{"compound": "hexagonal La2O3", "space_group": "P-3m1", "system": "Ni on La's site, net spin 1 μB at charge -2 and 0 μB at charge -3", "method": "HSE06", "remark": "it has rearranged away from the named sites; a lower electronic state was found; such values missed their lab check", "energy released on relaxing charge state -2 from the equilibrium geometry of charge state -3 to its own [eV]": 1.23, "Huang-Rhys parameter for charge state -2, from the relaxed geometry of charge state -3": 47, "effective harmonic phonon energy of the q = -2 potential energy curve in the -2/-3 configuration coordinate diagram [meV]": 22, "energy released on relaxing charge state -3 from the equilibrium geometry of charge state -2 to its own [eV]": 1.56, "Huang-Rhys parameter for charge state -3, from the relaxed geometry of charge state -2": 63, "effective harmonic phonon energy of the q = -3 potential energy curve in the -2/-3 configuration coordinate diagram [meV]": 21}
{"compound": "HfO2", "space_group": "Pca21", "system": "C on O's site, on the O site with 4 Hf neighbours at a mean 2.18 Å, net spin 0 μB at charge +6 and 1 μB at charge +5, in a metastable form at charge +6", "method": "HSE06", "remark": "it has rearranged away from the named sites; one charge is never the lowest (negative U); an unsure charge correction; a lower structure may be missing; such values missed their lab check", "energy released on relaxing charge state +6 from the equilibrium geometry of charge state +5 to its own [eV]": 2.18, "Huang-Rhys parameter for charge state +6, from the relaxed geometry of charge state +5": 51, "effective harmonic phonon energy of the q = +6 potential energy curve in the +6/+5 configuration coordinate diagram [meV]": 40, "energy released on relaxing charge state +5 from the equilibrium geometry of charge state +6 to its own [eV]": 2.04, "Huang-Rhys parameter for charge state +5, from the relaxed geometry of charge state +6": 40, "effective harmonic phonon energy of the q = +5 potential energy curve in the +6/+5 configuration coordinate diagram [meV]": 47}
{"compound": "β-gallium oxide", "system": "Ca at the Ga position adjacent to an O vacancy defect (Ca_Ga–Vac_O), mean bond lengths 1.84 Å to the 4 O neighbours of the Ga site and 1.91 Å to the 3 Ga neighbours of the O site, net magnetization 1 μB at charge +2 and 0 μB at charge +1, metastable configuration of charge +1", "method": "DD-r2SCAN", "remark": "such values missed their lab check", "energy released on relaxing charge state +2 from the equilibrium geometry of charge state +1 to its own [eV]": 1.33, "Huang-Rhys parameter for charge state +2, from the relaxed geometry of charge state +1": 37, "effective harmonic phonon energy of the q = +2 potential energy curve in the +2/+1 configuration coordinate diagram [meV]": 31, "energy released on relaxing charge state +1 from the equilibrium geometry of charge state +2 to its own [eV]": 1.51, "Huang-Rhys parameter for charge state +1, from the relaxed geometry of charge state +2": 36, "effective harmonic phonon energy of the q = +1 potential energy curve in the +2/+1 configuration coordinate diagram [meV]": 37}
{"compound": "beta-silicon nitride", "space_group": "P6_3/m, no. 176", "system": "N vacancy defect adjacent to interstitial H (Vac_N–H_i), 3-fold Si-coordinated N site, mean distance 1.73 Å, total magnetic moment 1 μB for q = +1 and 0 μB for q = 0, metastable configuration for q = +1", "method": "r2SCAN", "remark": "one charge is never the lowest (negative U); from an extrapolated curve; such values missed their lab check", "energy released on relaxing charge state +1 from the equilibrium geometry of charge state 0 to its own [eV]": 1.30, "Huang-Rhys parameter for charge state +1, from the relaxed geometry of charge state 0": 34}
{"compound": "In4AsP3", "space_group": "P-43m, no. 215", "system": "interstitial Al (Al_i), atomically ordered alloy", "method": "r2SCAN+rVV10 with HSE06 band edges", "remark": "a lower state may be missing; an unsure finite-size correction; unreliable, as a larger cell changes the relaxation energy greatly", "lattice reorganization energy λ (h⁺ capture, initial q = +2) [eV]": 0.20}
{"compound": "wurtzite gallium nitride", "space_group": "P6_3mc, no. 186", "system": "Be at the Ga position adjacent to Mg at the Ga position (Be_Ga–Mg_Ga), spin magnetic moments of 1 and 0 μB in charge states +1 and 0, respectively", "method": "HISS", "remark": "one charge is never the lowest (negative U); the spin is unsure; such values missed their lab check", "energy released on relaxing charge state +1 from the equilibrium geometry of charge state 0 to its own [eV]": 1.24, "Huang-Rhys parameter for charge state +1, from the relaxed geometry of charge state 0": 22, "effective harmonic phonon energy of the q = +1 potential energy curve in the +1/0 configuration coordinate diagram [meV]": 53, "energy released on relaxing charge state 0 from the equilibrium geometry of charge state +1 to its own [eV]": 1.27, "Huang-Rhys parameter for charge state 0, from the relaxed geometry of charge state +1": 26, "effective harmonic phonon energy of the q = 0 potential energy curve in the +1/0 configuration coordinate diagram [meV]": 47}
{"compound": "diamond-cubic Ge", "space_group": "Fd-3m", "system": "In on Ge's site next to In on Ge's site, net spin 0 μB at charge 0 and 1 μB at charge -1", "method": "r2SCAN", "remark": "the pair isn't bound at some charges; such values missed their lab check", "energy released on relaxing charge state 0 from the equilibrium geometry of charge state -1 to its own [eV]": 0.04, "Huang-Rhys parameter for charge state 0, from the relaxed geometry of charge state -1": 2.9, "effective harmonic phonon energy of the q = 0 potential energy curve in the 0/-1 configuration coordinate diagram [meV]": 13, "energy released on relaxing charge state -1 from the equilibrium geometry of charge state 0 to its own [eV]": 0.10, "Huang-Rhys parameter for charge state -1, from the relaxed geometry of charge state 0": 5.8, "effective harmonic phonon energy of the q = -1 potential energy curve in the 0/-1 configuration coordinate diagram [meV]": 17}
{"compound": "alpha-Al2O3", "space_group": "R-3c", "system": "interstitial Al, net spin 0 μB at charge +1 and 1 μB at charge 0, in a metastable form at charge +1", "method": "DD-r2SCAN", "remark": "a lower electronic state was found; from an extrapolated curve; such values missed their lab check", "energy released on relaxing charge state 0 from the equilibrium geometry of charge state +1 to its own [eV]": 2.62, "Huang-Rhys parameter for charge state 0, from the relaxed geometry of charge state +1": 45}
{"compound": "4H-silicon carbide", "space_group": "P6_3mc, no. 186", "system": "Ge at the Si position adjacent to Ti at the Si position (Ge_Si–Ti_Si), at the h site of Si and the k site of Si, spin moment 0 μB in charge state 0 and 1 μB in charge state -1", "method": "HSE06", "remark": "the pair isn't bound at some charges; such values missed their lab check", "energy released on relaxing charge state 0 from the equilibrium geometry of charge state -1 to its own [eV]": 0.40, "Huang-Rhys parameter for charge state 0, from the relaxed geometry of charge state -1": 6.0, "effective harmonic phonon energy of the q = 0 potential energy curve in the 0/-1 configuration coordinate diagram [meV]": 59, "energy released on relaxing charge state -1 from the equilibrium geometry of charge state 0 to its own [eV]": 0.38, "Huang-Rhys parameter for charge state -1, from the relaxed geometry of charge state 0": 6.0, "effective harmonic phonon energy of the q = -1 potential energy curve in the 0/-1 configuration coordinate diagram [meV]": 55}
{"compound": "c-indium oxide", "system": "Br at the O position (Br_O), spin magnetic moments of 0 and 1 μB in charge states +3 and +2, respectively", "method": "HISS", "remark": "a lower electronic state was found; such values missed their lab check", "energy released on relaxing charge state +3 from the equilibrium geometry of charge state +2 to its own [eV]": 2.16, "Huang-Rhys parameter for charge state +3, from the relaxed geometry of charge state +2": 55, "effective harmonic phonon energy of the q = +3 potential energy curve in the +3/+2 configuration coordinate diagram [meV]": 37, "energy released on relaxing charge state +2 from the equilibrium geometry of charge state +3 to its own [eV]": 2.34, "Huang-Rhys parameter for charge state +2, from the relaxed geometry of charge state +3": 100, "effective harmonic phonon energy of the q = +2 potential energy curve in the +3/+2 configuration coordinate diagram [meV]": 22}
{"compound": "ZB gallium arsenide", "system": "O at the As position (O_As), spin magnetic moments of 1 and 0 μB in charge states 0 and -1, respectively", "method": "HSE06", "remark": "one charge is never the lowest (negative U); such values missed their lab check", "energy released on relaxing charge state -1 from the equilibrium geometry of charge state 0 to its own [eV]": 0.52}
{"compound": "quartz (silica)", "space_group": "P3_221, no. 154", "system": "C at the O position adjacent to interstitial Li (C_O–Li_i), μ_tot(q = +2) = 1 μB, μ_tot(q = +1) = 2 μB, q = +2 in a metastable atomic configuration", "method": "HISS", "remark": "one charge is never the lowest (negative U); it has rearranged away from the named sites; the pair isn't bound at some charges; such values missed their lab check", "energy released on relaxing charge state +2 from the equilibrium geometry of charge state +1 to its own [eV]": 1.76, "energy released on relaxing charge state +1 from the equilibrium geometry of charge state +2 to its own [eV]": 1.16}
{"compound": "zinc-blende indium phosphide", "space_group": "F-43m, no. 216", "system": "Cu at the In position (Cu_In), spin magnetic moments of 1 and 0 μB in charge states -1 and -2, respectively", "method": "HSE06", "remark": "such values missed their lab check", "energy released on relaxing charge state -1 from the equilibrium geometry of charge state -2 to its own [eV]": 0.12, "Huang-Rhys parameter for charge state -1, from the relaxed geometry of charge state -2": 8.1, "effective harmonic phonon energy of the q = -1 potential energy curve in the -1/-2 configuration coordinate diagram [meV]": 13, "energy released on relaxing charge state -2 from the equilibrium geometry of charge state -1 to its own [eV]": 0.13, "Huang-Rhys parameter for charge state -2, from the relaxed geometry of charge state -1": 8.4, "effective harmonic phonon energy of the q = -2 potential energy curve in the -1/-2 configuration coordinate diagram [meV]": 13}
{"compound": "monoclinic zirconia", "system": "Ir at the Zr position (Ir_Zr), spin magnetic moments of 0 and 1 μB in charge states -1 and -2, respectively", "method": "HSE06", "remark": "a lower electronic state was found; one charge is never the lowest (negative U); such values missed their lab check", "energy released on relaxing charge state -1 from the equilibrium geometry of charge state -2 to its own [eV]": 3.04}
{"compound": "rhombohedral lanthanum aluminate", "system": "N at the O position (N_O), μ_tot(q = +3) = 0 μB, μ_tot(q = +2) = 1 μB, q = +3 in a metastable atomic configuration", "method": "DD-r2SCAN", "remark": "a lower electronic state was found; one charge is never the lowest (negative U); such values missed their lab check", "energy released on relaxing charge state +3 from the equilibrium geometry of charge state +2 to its own [eV]": 1.47}
{"compound": "cubic yttrium oxide", "space_group": "Ia-3, no. 206", "system": "Cu at the Y position (Cu_Y), 6-fold O-coordinated Y site, mean distance 2.28 Å, total magnetic moment 2 μB for q = 0 and 1 μB for q = -1, metastable configuration for q = 0", "method": "HSE06", "remark": "such values missed their lab check", "energy released on relaxing charge state 0 from the equilibrium geometry of charge state -1 to its own [eV]": 0.99, "Huang-Rhys parameter for charge state 0, from the relaxed geometry of charge state -1": 27, "effective harmonic phonon energy of the q = 0 potential energy curve in the 0/-1 configuration coordinate diagram [meV]": 31, "energy released on relaxing charge state -1 from the equilibrium geometry of charge state 0 to its own [eV]": 1.24, "Huang-Rhys parameter for charge state -1, from the relaxed geometry of charge state 0": 31, "effective harmonic phonon energy of the q = -1 potential energy curve in the 0/-1 configuration coordinate diagram [meV]": 35}